Simulation summary

An O atom (neighbours Zn at 1.93 Å (which has 4 O), Zn at 1.94 Å (4 O), Zn at 1.96 Å (4 O), In at 2.09 Å (5 O); 2.98 Å from the defect) at an O vacancy (charge +2; the missing O was bonded to 2 In and 2 Zn; nearest metals Zn at 2.2 Å, Zn at 2.7 Å, In at 2.9 Å, Ga at 3.1 Å and Ga at 3.1 Å) in amorphous In-Ga-Zn oxide (In:Ga:Zn = 3:1:1) (1 eV broadening, energy scale calibrated to ZnO's measured peak) was studied in r2SCAN with half a core hole (remark: not checked against measurements; a learned potential made the glass), where its oxygen K-edge photoabsorption cross section at peak 1 of 2 equals 1.18 Mb and its O K-edge absorption cross section at the 2nd of 2 peaks equals 0.66 Mb.
Within r2SCAN with half a core hole, an O atom (neighbours Ga at 1.84 Å (which has 4 O), Zn at 2.06 Å (5 O), Zn at 2.08 Å (5 O), Zn at 2.15 Å (4 O)) in amorphous In-Ga-Zn oxide (In:Ga:Zn = 1:1:2) (defect-free, quenched sample 3, 1 eV broadening, energy scale calibrated to ZnO's measured peak) (remark: not checked against measurements; a learned potential made the glass) is found to have an oxygen K-edge photoabsorption cross section at peak 1 of 3 of 1.17 Mb, an O K-edge absorption cross section at the 2nd of 3 peaks of 1.17 Mb and a photoabsorption cross-section σ at the 3rd of 3 O K-edge peaks of 0.88 Mb.
Within r2SCAN with half a core hole, an O atom (neighbours Ga at 1.80 Å (which has 4 O), Ga at 1.88 Å (5 O), In at 2.05 Å (6 O)) in amorphous InGaZnO4 (cooled at 270 K/ps) (defect-free, quenched sample 4, 1 eV broadening, energy scale calibrated to ZnO's measured peak) (remark: not checked against measurements; a learned potential made the glass) is found to have an oxygen K-edge photoabsorption cross section at peak 1 of 3 of 1.19 Mb, an O K-edge absorption cross section at the 2nd of 3 peaks of 0.89 Mb and a photoabsorption cross-section σ at the 3rd of 3 O K-edge peaks of 0.50 Mb.
An O atom (of a hydroxyl; neighbours In at 2.16 Å (which has 6 O), In at 2.17 Å (6 O), In at 2.38 Å (5 O); H at 1.003 Å; 1.0 Å from the defect) at interstitial H (charge +1; as a hydroxyl; nearest metals Zn at 2.4 Å, In at 2.7 Å, In at 2.9 Å, In at 2.9 Å and In at 2.9 Å) in amorphous phase of In-Ga-Zn-O with 5:1:3 cation stoichiometry (1 eV line broadening, absolute energy scale set by the measured peak of ZnO) was studied in r2SCAN with a full core hole (remark: not checked against measurements; a learned potential made the glass; includes a lasting rearrangement of the glass), where its oxygen K-edge photoabsorption cross section at peak 1 of 3 equals 0.69 Mb, its O K-edge absorption cross section at the 2nd of 3 peaks equals 1.28 Mb and its photoabsorption cross-section σ at the 3rd of 3 O K-edge peaks equals 0.47 Mb.
An O atom (neighbours Ga at 1.86 Å (which has 4 O), Zn at 1.99 Å (4 O), Zn at 1.99 Å (4 O), In at 2.24 Å (6 O)) in amorphous phase of In-Ga-Zn-O with 5:1:6 cation stoichiometry (undefected host, quenched structure no. 3, broadening width 1 eV, energies corrected to reproduce the experimental peak in ZnO) was studied in r2SCAN with half a core hole (remark: not checked against measurements; a learned potential made the glass), where its oxygen K-edge photoabsorption cross section at peak 1 of 4 equals 0.92 Mb, its O K-edge absorption cross section at the 2nd of 4 peaks equals 1.16 Mb, its photoabsorption cross-section σ at the 3rd of 4 O K-edge peaks equals 0.49 Mb and its O K-edge XAS intensity at the top of peak 4 of 4 (as a cross section) equals 0.51 Mb.
An O atom (neighbours Ga at 1.92 Å (which has 5 O), Zn at 2.03 Å (5 O), In at 2.14 Å (6 O), In at 2.28 Å (6 O)) in amorphous phase of In-Ga-Zn-O with 2:2:1 cation stoichiometry (undefected host, quenched structure no. 1, broadening width 1 eV, energies corrected to reproduce the experimental peak in ZnO) was studied in r2SCAN with half a core hole (remark: not checked against measurements; a learned potential made the glass), where its oxygen K-edge photoabsorption cross section at peak 1 of 3 equals 0.86 Mb, its O K-edge absorption cross section at the 2nd of 3 peaks equals 0.68 Mb and its photoabsorption cross-section σ at the 3rd of 3 O K-edge peaks equals 1.03 Mb.
An O atom (of a hydroxyl; neighbours In at 2.20 Å (which has 6 O), In at 2.27 Å (6 O), In at 2.37 Å (5 O); H at 0.977 Å; 0.98 Å from the defect) at interstitial H (charge +1; as a hydroxyl; nearest metals In at 2.5 Å, In at 2.7 Å, In at 2.7 Å, In at 2.9 Å and In at 3.2 Å) in amorphous In-Ga-O with In:Ga = 3:1 (1 eV line broadening, absolute energy scale set by the measured peak of ZnO) was studied in r2SCAN with a full core hole (remark: not checked against measurements; a learned potential made the glass), where its oxygen K-edge photoabsorption cross section at peak 1 of 3 equals 1.55 Mb, its O K-edge absorption cross section at the 2nd of 3 peaks equals 0.78 Mb and its photoabsorption cross-section σ at the 3rd of 3 O K-edge peaks equals 0.42 Mb.
An O atom (neighbours Ga at 1.84 Å (which has 4 O), Zn at 1.94 Å (4 O), In at 2.13 Å (6 O)) in amorphous phase of In-Ga-Zn-O with 3:1:2 cation stoichiometry (undefected host, quenched structure no. 2, broadening width 1 eV, energies corrected to reproduce the experimental peak in ZnO) was studied in LAK with a full core hole on r2SCAN geometries (remark: not checked against measurements; a learned potential made the glass), where its oxygen K-edge photoabsorption cross section at peak 1 of 3 equals 1.11 Mb, its O K-edge absorption cross section at the 2nd of 3 peaks equals 0.93 Mb and its photoabsorption cross-section σ at the 3rd of 3 O K-edge peaks equals 0.57 Mb.
An O atom (neighbours In at 2.11 Å (which has 5 O), In at 2.18 Å (5 O), In at 2.28 Å (5 O), In at 2.46 Å (6 O)) in amorphous In-Zn-O with In:Zn = 1:1 (undefected host, quenched structure no. 3, broadening width 1 eV, energies corrected to reproduce the experimental peak in ZnO) was studied in LAK with a full core hole on r2SCAN geometries (remark: not checked against measurements; a learned potential made the glass), where its oxygen K-edge photoabsorption cross section at peak 1 of 2 equals 0.96 Mb and its O K-edge absorption cross section at the 2nd of 2 peaks equals 0.27 Mb.
An O atom (neighbours Zn at 1.93 Å (which has 4 O), Zn at 1.96 Å (4 O), Zn at 2.03 Å (5 O), In at 2.21 Å (5 O)) in amorphous phase of In-Ga-Zn-O with 1:3:6 cation stoichiometry (undefected host, quenched structure no. 3, broadening width 1 eV, energies corrected to reproduce the experimental peak in ZnO) was studied in r2SCAN with a full core hole (remark: not checked against measurements; a learned potential made the glass), where its oxygen K-edge photoabsorption cross section at peak 1 of 3 equals 0.96 Mb, its O K-edge absorption cross section at the 2nd of 3 peaks equals 0.74 Mb and its photoabsorption cross-section σ at the 3rd of 3 O K-edge peaks equals 0.60 Mb.
An O atom (neighbours Zn at 1.95 Å (which has 5 O), In at 2.04 Å (5 O), In at 2.12 Å (6 O); 2.78 Å from the defect) at an O vacancy (charge 0; the missing O was bonded to 4 In; nearest metals In at 2.2 Å, In at 2.2 Å, In at 2.4 Å, In at 2.4 Å and In at 3.1 Å) in amorphous phase of In-Ga-Zn-O with 4:2:3 cation stoichiometry (1 eV line broadening, absolute energy scale set by the measured peak of ZnO) was studied in r2SCAN with half a core hole (remark: not checked against measurements; a learned potential made the glass), where its oxygen K-edge photoabsorption cross section at peak 1 of 4 equals 0.92 Mb, its O K-edge absorption cross section at the 2nd of 4 peaks equals 0.81 Mb, its photoabsorption cross-section σ at the 3rd of 4 O K-edge peaks equals 0.87 Mb and its O K-edge XAS intensity at the top of peak 4 of 4 (as a cross section) equals 0.59 Mb.
Within r2SCAN with a full core hole, an O atom (neighbours Ga at 1.81 Å (which has 5 O), Ga at 1.90 Å (6 O), Ga at 2.23 Å (5 O)) in a-Ga2O3 (undefected host, quenched structure no. 3, broadening width 1 eV, energies corrected to reproduce the experimental peak in ZnO) (remark: not checked against measurements; a learned potential made the glass) is found to have an oxygen K-edge photoabsorption cross section at peak 1 of 3 of 1.05 Mb, an O K-edge absorption cross section at the 2nd of 3 peaks of 0.80 Mb and a photoabsorption cross-section σ at the 3rd of 3 O K-edge peaks of 0.97 Mb.
An O atom (neighbours In at 2.18 Å (which has 6 O), In at 2.21 Å (6 O), In at 2.28 Å (7 O), In at 2.30 Å (6 O)) in amorphous In-Ga-O with In:Ga = 1:1 (undefected host, quenched structure no. 4, broadening width 1 eV, energies corrected to reproduce the experimental peak in ZnO) was studied in r2SCAN with a full core hole (remark: not checked against measurements; a learned potential made the glass), where its oxygen K-edge photoabsorption cross section at peak 1 of 3 equals 1.18 Mb, its O K-edge absorption cross section at the 2nd of 3 peaks equals 0.98 Mb and its photoabsorption cross-section σ at the 3rd of 3 O K-edge peaks equals 0.36 Mb.
An O atom (neighbours Ga at 1.85 Å (which has 4 O), Ga at 1.85 Å (4 O), Zn at 1.89 Å (3 O); 2.84 Å from the defect) at an O vacancy (charge 0; the missing O was bonded to 2 Ga and 1 Zn; nearest metals Ga at 1.5 Å, Ga at 1.8 Å, Zn at 2.7 Å, Ga at 3.4 Å and Zn at 3.5 Å) in amorphous phase of In-Ga-Zn-O with 1:3:2 cation stoichiometry (1 eV line broadening, absolute energy scale set by the measured peak of ZnO) was studied in r2SCAN with a full core hole (remark: not checked against measurements; a learned potential made the glass), where its oxygen K-edge photoabsorption cross section at peak 1 of 2 equals 1.41 Mb and its O K-edge absorption cross section at the 2nd of 2 peaks equals 0.36 Mb.
An O atom (neighbours In at 2.10 Å (which has 5 O), In at 2.25 Å (6 O), In at 2.25 Å (6 O), In at 2.30 Å (6 O)) in a-In2O3 (undefected host, quenched structure no. 1, broadening width 1 eV, energies corrected to reproduce the experimental peak in ZnO) was studied in r2SCAN with a full core hole (remark: not checked against measurements; a learned potential made the glass), where its oxygen K-edge photoabsorption cross section at peak 1 of 2 equals 1.08 Mb and its O K-edge absorption cross section at the 2nd of 2 peaks equals 0.89 Mb.
Within LAK with a full core hole on r2SCAN geometries, an O atom (of a hydroxyl; neighbours In at 2.07 Å (which has 5 O), In at 2.16 Å (6 O); H at 0.999 Å; 1.0 Å from the defect) at interstitial H (charge +1; as a hydroxyl; nearest metals In at 2.7 Å, In at 2.8 Å, In at 2.9 Å, In at 3.0 Å and In at 3.1 Å) in amorphous phase of In-Ga-Zn-O with 4:1:1 cation stoichiometry (1 eV line broadening, absolute energy scale set by the measured peak of ZnO) (remark: not checked against measurements; a learned potential made the glass; includes a lasting rearrangement of the glass) is found to have an oxygen K-edge photoabsorption cross section at peak 1 of 2 of 0.89 Mb and an O K-edge absorption cross section at the 2nd of 2 peaks of 1.15 Mb.
Within r2SCAN with half a core hole, an O atom (neighbours Ga at 1.85 Å (which has 4 O), Ga at 1.87 Å (4 O), In at 2.14 Å (5 O)) in amorphous phase of In-Ga-Zn-O with 1:2:1 cation stoichiometry (undefected host, quenched structure no. 1, broadening width 1 eV, energies corrected to reproduce the experimental peak in ZnO) (remark: not checked against measurements; a learned potential made the glass) is found to have a height of the only peak in the O K-edge absorption cross-section of 1.55 Mb.
An O atom (of a hydroxyl; neighbours Ga at 1.87 Å (which has 4 O), Ga at 1.94 Å (6 O); H at 1.007 Å; 1.01 Å from the defect) at interstitial H (charge +1; as a hydroxyl; nearest metals Ga at 2.3 Å, In at 2.4 Å, Ga at 2.5 Å, Ga at 2.8 Å and In at 3.0 Å) in amorphous In-Ga-Zn oxide (In:Ga:Zn = 2:1:1) (1 eV broadening, energy scale calibrated to ZnO's measured peak) was studied in r2SCAN with half a core hole (remark: not checked against measurements; a learned potential made the glass), where its height of the only peak in the O K-edge absorption cross-section equals 1.44 Mb.
Within r2SCAN with half a core hole, an O atom (neighbours Zn at 1.95 Å (which has 4 O), Zn at 2.01 Å (4 O), Zn at 2.01 Å (3 O), In at 2.08 Å (5 O); 2.77 Å from the defect) at an O vacancy (charge 0; the missing O was bonded to 1 In and 3 Zn; nearest metals Zn at 1.6 Å, Zn at 1.8 Å, In at 1.9 Å, Zn at 3.1 Å and Zn at 3.2 Å) in amorphous In-Zn-O with In:Zn = 1:3 (1 eV line broadening, absolute energy scale set by the measured peak of ZnO) (remark: not checked against measurements; a learned potential made the glass; it may ionize in a larger cell) is found to have an oxygen K-edge photoabsorption cross section at peak 1 of 3 of 0.85 Mb, an O K-edge absorption cross section at the 2nd of 3 peaks of 1.08 Mb and a photoabsorption cross-section σ at the 3rd of 3 O K-edge peaks of 0.58 Mb.